Calculated properties

According to MS0, Cl_N in tetragonal RhCaN (P4/mmm) (1 out of 8) has a density of states within about 0.4 eV of the Fermi level of 0.401 states/eV per atom.

At the MS1 level, cubic Zn7Pd (Fm-3m) shows a density of states within about 0.4 eV of the Fermi level of 0.239 states/eV per atom.

According to HISS, Li_Mg in trigonal Ni2LaMgP2 (P-3m1) (1 out of 4) has a density of states within about 0.4 eV of the Fermi level of 0.298 states/eV per atom.

According to rVV10, orthorhombic ReMo3S6Se2 (Imm2) has a density of states within about 0.4 eV of the Fermi level of 0.305 states/eV per atom.